compound	symmetry	system	functional	remark	result	experiment
baddeleyite-type scandium oxide fluoride	-	-	DD-r2SCANH	-	difference between the lowest direct and fundamental band gaps (E_dir − E_g) in DD-r2SCANH 0.14 eV	-
I2Li4O	I4/mmm, No. 139	-	r2SCAN+D4	-	calculated band-gap energy 4.9 eV	-
BeK2O2	P21/c, No. 14	-	DFT-r2SCAN	-	formation enthalpy -2.0 eV/atom	-
Ge2La2Th	P4/mbm, No. 127	(100) face	DFT-r2SCAN	-	surface energy γ 1.1 J/m2	-
SnS doped to 10^19.95 atoms/cm³ with sodium and to 10^19.8 atoms/cm³ with antimony (grown at 375 °C, anion share 1)	-	-	VASP (PBEsol with hybrid band edges)	in holes, at the solubility limit	base-10 logarithm of the doping limit per cm³ 19.83	-
BaAuSi	Immm	(031) surface	DFT-r2SCAN	-	workfunction 3.1 eV	-
GdGeNi	Pnma, No. 62	-	DFT-r2SCAN	-	formation enthalpy -0.8 eV/atom	-
layer of sphalerite-structure SiC 10 micrometres thick containing 7 × 10¹⁵ dopants per cubic centimetre	-	-	Golden-rule ionisation rates on PBE orbitals with energies corrected to HSE06	-	hole-initiated impact ionisation threshold (E_th,h) 3.60 eV	-
Ni2B	I4/mcm	-	DFT-PBE	-	mass density 8.07 g cm⁻³; signed distance to the hull of all other phases (positive above) -11 meV atom⁻¹; cohesive energy 5.55 eV/atom; Fermi-level density of states 0.63 per eV per atom	density 7.9 g/cm³ (298 K)
germanium (dopant: aluminum, concentration: 10^19.23 atoms/cm³, growth temperature: 900 °C)	-	-	our DFT code (r2SCAN)	-	decimal logarithm of the hole number density per cubic centimetre 19.23; log₁₀ solid solubility (cm⁻³) 20.84	-
AcO3Sc	R-3c, No. 167	-	DD-r2SCANH with spin-orbit coupling	-	difference between the lowest direct and fundamental band gaps (E_dir − E_g) in DD-r2SCANH 0.00 eV	-
α-dititanium trioxide	-	-	DFT-HSE06	-	mass density 4.63 g cm⁻³	density 4.486 g/cm³ (corundum, calculated density)